compound  case  theory  remark  Zn 1s binding energy shift in the initial-state approximation, relative to the Zn mean in the pristine film [eV]  Zn 1s binding energy shift in the initial-state approximation, relative to the same atom without the defect [eV]
glassy InGaZnO4  Zn atom (bonded to 4 O; 3.28 Å from the defect) at an O vacancy holding one H (charge -1; as H on metal; the missing O was bonded to 2 Ga and 2 Zn; nearest metals Zn at 2.0 Å, Ga at 2.0 Å, Zn at 2.0 Å, Ga at 2.4 Å and Zn at 3.3 Å)  DFT-r2SCAN  not checked against measurements; a learned potential made the glass; metals trap two of the electrons, and in HSE06 such forms are almost never as stable as charge +1; without the cell's charged background, about 0.2 eV higher per unit of positive charge; with the core hole its sign may differ  0.08  -0.04